First-principles data

Task: estimate the r²SCAN result for ZnIr2S4 (space group C2/m).
Answer: incompressibility 100 GPa

Q: What does r²SCAN give for the Al2S4Sn (110) surface (space group I422) (remark: may be polar)?
A: The surface energy per unit area is 0.7 J/m2.